DFT-LDA predicts that Zr6CAs in R-3 has a density of states within about 0.2 eV of the Fermi energy of 0.813 states/eV per atom.
GGA-PBEsol predicts that NpN in Fm-3m has a density of states within about 0.2 eV of the Fermi energy of 1.978 states/eV per atom, an average Fermi velocity of 1.681 10⁵ m/s, a near-EF spin polarization of 69.92 %, a G_VRH of 86.47 GPa, a Hill-averaged Young's modulus of 226.6 GPa and an elastic modulus C11 of 393.2 GPa.
SG4 gives NiGe2 in C2/m a density of states within about 0.2 eV of the Fermi energy of 0.335 states/eV per atom.
GGA-PBEsol gives Fe2Co5Ni in I4/mmm (-3% uniaxial strain along [001]) a density of states within about 0.2 eV of the Fermi energy of 1.042 states/eV per atom, a near-EF spin polarization of -52.16 %, a largest atomic spin magnetic moment of 2.523 Bohr magnetons, a magnetocrystalline anisotropy per atom (positive favours an easy axis over an easy plane) of -0.011 meV/atom, a K_MCA (> 0 for an easy axis) of -0.167 MJ/m³ and an orbital part of the moment on the most strongly magnetic element of 0.047 Bohr magnetons.
HISS gives Co2B3 in P63/mmc (on the lattice of Ru2B3) a density of states within about 0.2 eV of the Fermi energy of 0.452 states/eV per atom.
HISS predicts that ε-Ag3Sn in Pmmn (+2% biaxial strain in the (100) plane, other dimensions held) has a density of states within about 0.2 eV of the Fermi energy of 0.229 states/eV per atom.
r2SCAN-L predicts that Lu4PdPtAl2 in Pmm2 has a density of states within about 0.2 eV of the Fermi energy of 0.812 states/eV per atom.
PBEsol+D3 gives In3B2Sb3P2 in C2/m (remark: doubtful) a density of states within about 0.2 eV of the Fermi energy of 0.439 states/eV per atom.